We ran r2SCAN+D4 on a neutral sulfur-site vacancy in In2 S1 Te2 (space group Cm) (35-atom cell, chemical potentials of the pure elements) (remark: doubtful: it includes the strain energy of another functional's geometry) and found that its defect formation energy is 1.54 eV.
When a neutral Zn vacancy (site 3 of 5) in Hg2Zn5S6Se (space group P1) (28-atom cell, from the pure elements) is calculated with DFT (PBEsol), the defect formation energy is 3.62 eV.
When a neutral nitrogen-site vacancy (3-fold site) in Mg2 N4 Sr1 W1 (space group Pmn2₁) (32-atom cell, chemical potentials of the pure elements) is calculated with DFT (r2SCAN) (remark: doubtful: a label or description may not fit the structure that was computed), the defect formation energy is 3.97 eV.
We ran SCAN on a neutral tungsten antisite on the platinum site (next to 9 Pt and 3 W) in Pt5 W1 (space group R32) (Pt-rich limit, 24-atom supercell) (remark: doubtful: it includes the strain energy of another functional's geometry) and found that its defect formation energy is 1.21 eV.
When a neutral tin self-interstitial in Ba2 O6 Sn1 Zr1 (space group P4/mmm) (30-atom cell, chemical potentials of the pure elements) is calculated with OFR2 (remark: doubtful: it includes the strain energy of another functional's geometry), the defect formation energy is 8.35 eV.
When a neutral Y vacancy (6-fold site) in Y7CoI12 (space group R-3) (40-atom cell, from the pure elements) is calculated with DFT (r2SCAN), the defect formation energy is 1.35 eV.
When a neutral Au vacancy in AuCu7 (space group Fm-3m) (32-atom cell, Cu-rich) is calculated with r2SCAN+SOC, the defect formation energy is 1.41 eV.
When a neutral manganese antisite on the iron site in B2 Fe1 Mn1 (space group Amm2) (24-atom cell, chemical potentials of the pure elements) is calculated with DFT (PBEsol), the defect formation energy is -0.22 eV.
When a neutral gallium antisite on the arsenic site (site 2 of 4) in As2 Ga3 P1 (space group Pm) (24-atom cell, chemical potentials of the pure elements) is calculated with PET-OMat-S+D3(BJ) (machine-learned potential), the defect formation energy is 1.87 eV.
When a neutral carbon-site vacancy (site 2 of 3) in C5 Hf4 Mo1 (space group R3̄m) (30-atom cell, chemical potentials of the pure elements) is calculated with hybrid DFT (HSE06) (remark: doubtful: it includes the strain energy of another functional's geometry), the defect formation energy is 1.45 eV.
When a neutral Hg vacancy (next to 1 S and 3 Te) in Hg2Zn4STe5 (space group Cm) (36-atom cell, from the pure elements) is calculated with DFT (PBEsol), the defect formation energy is 1.53 eV.
We ran SOGGA on a neutral indium-site vacancy (site 1 of 3) in Ca2 In8 Rh1 (space group P4/mmm) (33-atom cell, chemical potentials of the pure elements) (remark: doubtful: it includes the strain energy of another functional's geometry) and found that its defect formation energy is 1.08 eV.